Calculated properties

| Compound | System | Functional | Remark | Result |
|---|---|---|---|---|
| AlN(0001), with three F for every four top Al atoms | Al atom (bonded to 3 C, and to F of the surface) of intact adsorbed AlMe3, coverage 1.00 per nm² | r²SCAN+rVV10 | the slab has an unscreened polarization field; a bond of the surface opens | shortest bond length Al-C 1.92 Å; longest bond length Al-C 2.03 Å; bond length Al-F (to the surface) 1.79 Å; height above the adsorbate-free surface's top heavy atom 0.9 Å |
| β-Si3N4 (10-10) with surface densities of 4.5 nm⁻² for NH2 and 4.5 nm⁻² for NH | Al atom (bonded to 3 C, and to N of the surface) of intact adsorbed AlMe3, surface concentration Γ = 0.76 nm⁻² | r²SCAN+rVV10 | - | shortest bond length Al-C 1.98 Å; longest bond length Al-C 2.01 Å; bond length Al-N (to the surface) 2.03 Å; height above the adsorbate-free surface's top heavy atom 1.3 Å |